Computed values

Task: estimate the HSE06 result for the (11-20) surface of CuFeSb in R3m (4.1 Å film).
Answer: WF 4.64 eV